crystal; symmetry; functional; result
Ba9Ge3N2; No. 164; DFT (r2SCAN); "absorptive part of the interband relative permittivity at 0.5 eV 12; absorptive part of the interband relative permittivity at 0.75 eV 12; absorptive part of the interband relative permittivity at 1 eV 12; absorptive part of the interband relative permittivity at 1.25 eV 11; absorptive part of the interband relative permittivity at 1.5 eV 11; absorptive part of the interband relative permittivity at 2 eV 14"
Ga2Pd2Sc; No. 59; DFT (r2SCAN); "absorptive part of the interband relative permittivity at 3 eV 11; absorptive part of the interband relative permittivity at 5 eV 8.3"
CuPd6Co; No. 225; DFT (r2SCAN); "absorptive part of the interband relative permittivity at 0.5 eV 101; absorptive part of the interband relative permittivity at 0.75 eV 65; absorptive part of the interband relative permittivity at 1 eV 42; absorptive part of the interband relative permittivity at 1.25 eV 32; absorptive part of the interband relative permittivity at 1.5 eV 26; absorptive part of the interband relative permittivity at 2 eV 18"
InHfMg; No. 194; DFT (r2SCAN); "absorptive part of the interband relative permittivity at 3 eV 13; absorptive part of the interband relative permittivity at 5 eV 11"
AuGa5; C2/m; DFT (r2SCAN); "absorptive part of the interband relative permittivity at 0.5 eV 164; absorptive part of the interband relative permittivity at 0.75 eV 118; absorptive part of the interband relative permittivity at 1 eV 77; absorptive part of the interband relative permittivity at 1.25 eV 63; absorptive part of the interband relative permittivity at 1.5 eV 51; absorptive part of the interband relative permittivity at 2 eV 36"
GaIr2SrSi; No. 129; DFT (r2SCAN); "absorptive part of the interband relative permittivity at 3 eV 13; absorptive part of the interband relative permittivity at 5 eV 4.7"
AuHf2B2; No. 65; DFT (r2SCAN); "absorptive part of the interband relative permittivity at 0.5 eV 29; absorptive part of the interband relative permittivity at 0.75 eV 22; absorptive part of the interband relative permittivity at 1 eV 22; absorptive part of the interband relative permittivity at 1.25 eV 14; absorptive part of the interband relative permittivity at 1.5 eV 13; absorptive part of the interband relative permittivity at 2 eV 9.4"
Bi4Au5Pd; No. 79; DFT (r2SCAN); "absorptive part of the interband relative permittivity at 3 eV 12; absorptive part of the interband relative permittivity at 5 eV 5.4"
AuAg3Sr2; No. 8; DFT (r2SCAN); "absorptive part of the interband relative permittivity at 0.5 eV 57; absorptive part of the interband relative permittivity at 0.75 eV 31; absorptive part of the interband relative permittivity at 1 eV 18; absorptive part of the interband relative permittivity at 1.25 eV 15; absorptive part of the interband relative permittivity at 1.5 eV 17; absorptive part of the interband relative permittivity at 2 eV 16"
YPt5Al; P4/mmm; DFT (r2SCAN); "absorptive part of the interband relative permittivity at 3 eV 17; absorptive part of the interband relative permittivity at 5 eV 8.7"
Zr2Ni2Zn3; C2/m; DFT (r2SCAN); "absorptive part of the interband relative permittivity at 0.5 eV 62; absorptive part of the interband relative permittivity at 0.75 eV 52; absorptive part of the interband relative permittivity at 1 eV 36; absorptive part of the interband relative permittivity at 1.25 eV 31; absorptive part of the interband relative permittivity at 1.5 eV 28; absorptive part of the interband relative permittivity at 2 eV 17"
PtPd2Ba; No. 166; DFT (r2SCAN); "absorptive part of the interband relative permittivity at 3 eV 14; absorptive part of the interband relative permittivity at 5 eV 6.3"
La4InN; Cmcm; DFT (r2SCAN); "absorptive part of the interband relative permittivity at 0.5 eV 53; absorptive part of the interband relative permittivity at 0.75 eV 37; absorptive part of the interband relative permittivity at 1 eV 30; absorptive part of the interband relative permittivity at 1.25 eV 25; absorptive part of the interband relative permittivity at 1.5 eV 27; absorptive part of the interband relative permittivity at 2 eV 18"
Y2ScPt3Si4; P-4m2; DFT (r2SCAN); "absorptive part of the interband relative permittivity at 3 eV 13; absorptive part of the interband relative permittivity at 5 eV 8.5"
AgAu2Bi; P4/mmm; DFT (r2SCAN); "absorptive part of the interband relative permittivity at 3 eV 16; absorptive part of the interband relative permittivity at 5 eV 5.3"
Ag2Ba2Na; No. 127; DFT (r2SCAN); "absorptive part of the interband relative permittivity at 3 eV 4.6; absorptive part of the interband relative permittivity at 5 eV 2.2"
PdRu2La6Br3; No. 12; r2SCAN+rVV10; "absorptive part of the interband relative permittivity at 3 eV 12; absorptive part of the interband relative permittivity at 5 eV 6.1"
La2Zn2Ga; Cmmm; DFT (r2SCAN); "absorptive part of the interband relative permittivity at 0.5 eV 57; absorptive part of the interband relative permittivity at 0.75 eV 40; absorptive part of the interband relative permittivity at 1 eV 33; absorptive part of the interband relative permittivity at 1.25 eV 28; absorptive part of the interband relative permittivity at 1.5 eV 26; absorptive part of the interband relative permittivity at 2 eV 20"
V3Nb2B6; No. 65; DFT (r2SCAN); "absorptive part of the interband relative permittivity at 0.5 eV 75; absorptive part of the interband relative permittivity at 0.75 eV 39; absorptive part of the interband relative permittivity at 1 eV 29; absorptive part of the interband relative permittivity at 1.25 eV 26; absorptive part of the interband relative permittivity at 1.5 eV 26; absorptive part of the interband relative permittivity at 2 eV 21"
Cu2Ni2Sr3As4; No. 164; DFT (r2SCAN); "absorptive part of the interband relative permittivity at 3 eV 8.9; absorptive part of the interband relative permittivity at 5 eV 6.7"
Ga5Zn2Ag4; No. 12; DFT (r2SCAN); "absorptive part of the interband relative permittivity at 0.5 eV 138; absorptive part of the interband relative permittivity at 0.75 eV 98; absorptive part of the interband relative permittivity at 1 eV 60; absorptive part of the interband relative permittivity at 1.25 eV 37; absorptive part of the interband relative permittivity at 1.5 eV 24; absorptive part of the interband relative permittivity at 2 eV 17"
AlIr4B3; No. 47; DFT (r2SCAN); "absorptive part of the interband relative permittivity at 0.5 eV 40; absorptive part of the interband relative permittivity at 0.75 eV 21; absorptive part of the interband relative permittivity at 1 eV 16; absorptive part of the interband relative permittivity at 1.25 eV 18; absorptive part of the interband relative permittivity at 1.5 eV 15; absorptive part of the interband relative permittivity at 2 eV 13"
ScAs; No. 194; DFT (r2SCAN); "absorptive part of the interband relative permittivity at 3 eV 14; absorptive part of the interband relative permittivity at 5 eV 9.6"
Au4Pd3Sc; No. 71; DFT (r2SCAN); "absorptive part of the interband relative permittivity at 0.5 eV 83; absorptive part of the interband relative permittivity at 0.75 eV 35; absorptive part of the interband relative permittivity at 1 eV 25; absorptive part of the interband relative permittivity at 1.25 eV 23; absorptive part of the interband relative permittivity at 1.5 eV 19; absorptive part of the interband relative permittivity at 2 eV 23"
AlAgY2; No. 123; DFT (r2SCAN); "absorptive part of the interband relative permittivity at 3 eV 12; absorptive part of the interband relative permittivity at 5 eV 4.3"
YCa6Se8; No. 225; r2SCAN+rVV10; "absorptive part of the interband relative permittivity at 3 eV 0.04; absorptive part of the interband relative permittivity at 5 eV 3.6"
AlW3; No. 65; DFT (r2SCAN); "absorptive part of the interband relative permittivity at 3 eV 19; absorptive part of the interband relative permittivity at 5 eV 19"
InAuSrBa; No. 38; DFT (r2SCAN); "absorptive part of the interband relative permittivity at 3 eV 4.3; absorptive part of the interband relative permittivity at 5 eV 5.1"
antiperovskite ZnMn3N; No. 221; DFT (r2SCAN); "absorptive part of the interband relative permittivity at 0.5 eV 52; absorptive part of the interband relative permittivity at 0.75 eV 31; absorptive part of the interband relative permittivity at 1 eV 26; absorptive part of the interband relative permittivity at 1.25 eV 24; absorptive part of the interband relative permittivity at 1.5 eV 18; absorptive part of the interband relative permittivity at 2 eV 20"
Ni7Tb3B2; No. 194; DFT (r2SCAN); "absorptive part of the interband relative permittivity at 0.5 eV 59; absorptive part of the interband relative permittivity at 0.75 eV 56; absorptive part of the interband relative permittivity at 1 eV 48; absorptive part of the interband relative permittivity at 1.25 eV 39; absorptive part of the interband relative permittivity at 1.5 eV 32; absorptive part of the interband relative permittivity at 2 eV 21"
BiRh3H; No. 221; DFT (r2SCAN); "absorptive part of the interband relative permittivity at 3 eV 18; absorptive part of the interband relative permittivity at 5 eV 7.7"
SnAlGa; No. 11; DFT (r2SCAN); "absorptive part of the interband relative permittivity at 3 eV 8.0; absorptive part of the interband relative permittivity at 5 eV 1.9"